Simulation summary

LDA run on ordered InAs0.2Sb0.8 [R3m, No. 160] finished: volume = 32 Å³/atom
PBEsol run on SrAl2Zn2Ga2 [R-3m] finished: lowest optical phonon at the zone centre (negative if imaginary) = 53.82 cm⁻¹
PBEsol run on ordered Na0.5Li0.5BeSb [P-3m1, No. 164] finished: formation energy = -0.2 eV/atom
HISS run on CsH2I [Pmmn, No. 59], (001)-plane biaxial strain: +1.6% finished: theoretical band gap = 5.8 eV
rMS-RPBEl run on AgPdP [F-43m] finished: formation energy = 0.0 eV/atom
vdW-DF3-opt1 run on 4H-ZnS [P63mc], +4.5% shear strain between [1-100] and [11-20] finished: energy relative to the unstrained cell = 4.042 meV/atom, shear stress = 1.474 GPa
HSE06 run on Ir3In2Al [P4/mmm, No. 123] finished: lowest optical phonon at the zone centre (negative if imaginary) = 64.05 cm⁻¹
PBEsol+DMFT run on InGa3TiSb5 [R3m, No. 160], using the InGa3AlSb5 cell parameters finished: largest lasting moment of a d shell in the paramagnet = 0.902 μB, largest instantaneous moment of a d shell = 1.741 μB, mass enhancement of the quasiparticles = 1.705
PBEsol run on Zn3AgCu2 [P4/mmm, No. 123] finished: bulk modulus = 128 GPa
TM run on Pd2GaAl2 [P-3m1, No. 164] finished: formation energy = -0.6 eV/atom
r²SCAN run on MnFe2 [Cmcm], -1.2% biaxial strain in the (100) plane finished: lattice constant a = 2.467 Å, lattice constant b = 12.55 Å, lattice constant c = 3.824 Å, density = 9.346 g/cm³, mean distance to the nearest neighbour = 2.372 Å, shortest distance from Mn to its first shell of neighbours = 2.371 Å
PBEsol run on CsNa2BN2 [I4/mmm, No. 139] finished: bulk modulus = 44 GPa